Calculations on Sn diffusion by exchange with a vacancy in TiSi2 (titanium disilicide) in Cmcm, #63 (on Si's site, paired with a vacancy of Si, axes a < c < b) with PBEsol on r²SCAN geometries (remark: not checked against measurements) yield a solute-vacancy binding energy (positive if they attract) of 0.40 eV.
Calculations on V_O + 2 H near the a-Al2O3/a-SiO2 interface (1.7 Å into the amorphous SiO2 from interface 1) with DFT-HSE06 (remark: one site in one model; shallow levels aren't counted; the passivant doesn't stay bonded at the defect; includes a wider rearrangement of the stack) yield a stable charge with the Fermi level at the VBM of amorphous Al2O3 of 4 e and a stable charge with the Fermi level at the CBM of amorphous Al2O3 of 0.00 e.
With DFT-HSE06, we obtain for Pt on Si's site next to interstitial Li in diamond cubic Si in Fd-3m (charge -1, spin 1, about Cs symmetry, nucleus: Si with 4 Si at 2.35 to 2.37 Å, 3.72 Å from the atom with the most spin, mean of 2 alike) (remark: the ground state is unsure; sensitive to the k-mesh; rough, as it's sensitive to the k-mesh; the isotropic part lacks core polarization) an isotropic ²⁹Si hyperfine coupling a of -17.3 MHz and an axial ²⁹Si hyperfine coupling b (A∥ = a + 2b) of -1.76 MHz.
With DFT-PBEsol, we obtain for the Ni vacancy on Ni/Si-terminated δ-Ni2Si(011) (ideal cut, lowest-energy termination) (remark: not checked against measurements; may depend on the cell's size; may not be converged with the cell's size; this ideal face wouldn't be stable in equilibrium) an effective formation energy (against the bulk, stoichiometric crystal at 300 °C) of 0.04 eV.
Calculations on Sb atom migration along the coincidence-matched Rh(111)/TiN(111) heterointerface with Ti-terminated TiN (matched at 16:13 surface cells, rotated by 13.9°, TiN strained by -0.4% and -0.4%) with RPBE (remark: the same calculation in r2SCAN missed its lab check; an idealized interface) yield an activation energy including any defect formation (along [-101]) of 2.84 eV, an activation energy including any defect formation (along [1-21]) of 2.84 eV, an activation energy in the easiest direction minus the bulk's of -0.27 eV and an activation energy in the easiest direction minus the bulk's, plus the segregation energy of -0.51 eV.
With RPBE ΔSCF on r²SCAN+rVV10 geometries, we obtain for an N atom (in C6H16NSi; bonded to 2 C and Si) of reacted SiH3(NiPr2) (split into C6H16NSi (on Cu) and H (on Cu)) on clean (100) surface of copper (coverage 0.99 per nm²) (remark: its lab check passed, but had no case like this; other products may be lower) a core-level N 1s binding energy (from the Fermi level, calibrated to one measured line) of 397.97 eV.
Calculations on one H2 molecule in amorphous As2Se3 (at one cell's lowest site, centred 3.09 Å from the nearest atom of the undisturbed glass, closest contact H to As 3.01 Å, at rest) with r²SCAN+rVV10 (remark: a learned potential made the glass) yield a Bader charge of the molecule of -0.03 e, a bond length in the molecule of 0.750 Å, a largest displacement of an atom of the glass of 0.33 Å and a strain energy of the glass of 0.02 eV.
With r²SCAN with HSE06 band edges, we obtain for S-site Br (Br_S) in zinc-blende ZnS in F-43m, #216 (remark: this method missed its lab check) a highest stable charge of 1 e and a lowest stable charge of 0.00 e.